First-principles data

| Formula | Space group | Case | Functional | Remark | Result |
|---|---|---|---|---|---|
| m-ZrO2 | - | N-for-O substitution paired with a H interstitial defect, charge 0, on the O site with 3 Zr at 2.05 to 2.16 Å, atom: Zr with 6 O at 2.09 to 2.23 Å, 1 N at 2.13 Å and 1 H at 2.39 Å, 2.1 Å from the defect | DFT (r2SCAN) | - | net Bader charge on Zr in the ground state 2.62 e; Zr Bader charge variation ΔQ with respect to the perfect lattice -0.04 e |
| layer of Br adatoms on ScSi(010) with Sc/Si termination (c < a < b setting) | - | 1.16 nm² cell | optB88-vdW//rev-vdW-DF2 | not checked against measurements; the surface itself rearranges; at best metastable in rev-vdW-DF2; the program warned about an electronic state | average formation energy per adsorbed species at 10.3 per square nanometre, relative to Br2 in the gas phase -2.03 eV |
| amorphous In-Zn-O with In:Zn = 1:1 | - | In atom (bonded to 6 O; 3.89 Å from the defect) at interstitial H (charge -1; as a hydroxyl; nearest metals In at 2.6 Å, In at 2.6 Å, Zn at 2.7 Å, In at 2.7 Å and In at 2.9 Å) | DFT (r2SCAN) | not checked against measurements; a learned potential made the glass; it may ionize in a larger cell; metals trap two of the electrons, and in HSE06 such forms are almost never as stable as charge +1; without the cell's charged background, about 0.2 eV higher per unit of positive charge; with the core hole its sign may differ | initial-state contribution to the In 1s binding energy shift from the average over In atoms in the defect-free film -0.09 eV; In 1s binding energy shift without final-state effects, relative to the same atom in the absence of the defect 0.04 eV |
| α-cristobalite SiO2(101) surface with a single-silanol density of 4.9 nm⁻² | - | reaction O-[C3H9Si]* + MoO2Cl2 → O-MoOCl2(O[C3H9Si])* at a full inhibitor layer of (dimethylamino)trimethylsilane (bound by SiMe3(NMe2) + H* → SiC3H9* + C2H7N; 2.5 per nm²), 1.63 nm² cell, gas at 10 Pa | transition-state theory on optB88-vdW//r²SCAN+rVV10 | not checked against measurements; with estimated vibrations | lg(k/s⁻¹) for the reaction starting from the adsorbed state, 400 °C -3.0 |
| diamond cubic Si | Fd-3m | Br on Si's site | r²SCAN with HSE06 band edges | - | lowest stable charge state 0.00 e |
| gas-phase reaction Pb(OH)2 → Pb(OH) + OH | - | - | a collision-limit estimate on ωB97M-V//PBE0-D3(BJ) | not checked against measurements | log10 k_∞ (s⁻¹), upper bound, 200 °C -18.6; log10 k_∞ (s⁻¹), upper bound, 300 °C -12.3; log10 k_∞ (s⁻¹), upper bound, 400 °C -7.9 |
| halite-type Ga0.75Sc0.25N with lanthanum replacing 4.17% of the host cations | - | stress-free, one quasi-random Ga34Sc12La2N48 cell | r²SCAN+rVV10 | - | effective coordination number of gallium 4.3; average bond length of Ga 2.028 Å; effective coordination number of scandium 5.6; average bond length of Sc 2.219 Å; effective coordination number of lanthanum 6.5; average bond length of La 2.514 Å |
| NH2- and NH-covered beta-phase Si3N4(0001) (6.0 and 6.0 per nm², respectively) | - | N atom (in C6H23HfN6Ti; bonded to 2 H, Hf and Ti) of the adsorbed product of the step Hf-N-H* + Ti(NMe2)4 → Hf-N-Ti(NMe2)3* + HNMe2 (earlier: HfCl4 binds at N-H and loses Cl as HCl, then NH3 replaces the grafted group's Cl with NH2, releasing HCl (three times)), coverage 0.67 per nm² | r²SCAN ΔSCF on r²SCAN+rVV10 geometries | its lab check passed, but had no case like this; the product may have lower forms | N 1s BE (vs. E_vac of the adsorbate-free surface, one-point calibration to experiment) 401.06 eV; N 1s binding energy shift relative to the substrate peak 0.64 eV; initial-state part of BE(N 1s) − BE(substrate N 1s) 0.11 eV; final-state component of the N 1s CLS (referenced to the substrate line) 0.53 eV |